Simulation summary

tetragonal Ba2Pb6Se5S3 [I4/mmm] by PBEsol (remark: doubtful: the cell and its end members may not have kept one structure) → formation energy referenced to the P4/mmm phases of BaPb3S4 and BaPb3Se4 11.69 meV/atom
tetragonal BaPb3SeS3 [I4/mmm] by PBEsol (remark: doubtful: the cell and its end members may not have kept one structure) → formation energy referenced to the P4/mmm phases of BaPb3S4 and BaPb3Se4 1.384 meV/atom